| Crystal | Symmetry | Case | Functional | Result |
|---|---|---|---|---|
| Mg2Hf5O12 | P-1, #2 | - | r2SCAN, of the electrons alone, at long wavelengths | refractive index anisotropy (Δn) 0.066; refractive index 2.029 |
| Na2LiSb | F-43m, #216 | (100) face | r2SCAN+rVV10 | surface energy γ 0.6 J/m2 |